compound, space group, theory, reflectivity (450 nm) [%], reflectivity (550 nm) [%], reflectivity (633 nm) [%], reflectivity (650 nm) [%]
La6RhAg5, Cmmm, DFT (r2SCAN), 48, 53, 46, 46
orthorhombic Ga2 Rh1 Sc1, Cmcm, DFT (r2SCAN), 47, 46, 56, 57
tetragonal Ga3 Ru4 V1, I4/mmm, DFT (r2SCAN), 57, 57, 55, 53
tetragonal Fe1 Pd2 Pt1, P4/mmm, DFT (r2SCAN), 67, 68, 68, 67
hexagonal Fe3 Ge2 In1, P6/mmm, DFT (r2SCAN), 49, 57, 53, 54
monoclinic Hf2 Zn1 Zr1, P2/m, DFT (r2SCAN), 56, 55, 54, 55
orthorhombic Pt10 Sr1 Y1, Pmmm, DFT (r2SCAN), 59, 65, 66, 66
trigonal Eu1 O6 Pd1 Te1, P312, DFT (r2SCAN), 21, 17, 15, 14
cubic Al1 Co1 Fe1 Ni1, F-43m, DFT (r2SCAN), 63, 49, 55, 58
orthorhombic Ga3 La1 Zr1, Cmcm, DFT (r2SCAN), 48, 47, 50, 50
monoclinic Pt4 Sr3 Zn7, C2/m, DFT (r2SCAN), 50, 63, 68, 68
trigonal Ag2 Ir1 Mg6, P-3m1, DFT (r2SCAN), 70, 71, 74, 73
tetragonal In2 La1 Y1, P4/mmm, DFT (r2SCAN), 61, 61, 61, 62
tetragonal La1 Mg4 Si2, P4_2/mnm, DFT (r2SCAN), 53, 55, 56, 57
tetragonal Gd1 Ni1 Sb2, P4/nmm, DFT (r2SCAN), 47, 46, 51, 52
monoclinic Ni1 Sn1 Zr2, P2_1/m, DFT (r2SCAN), 44, 43, 44, 45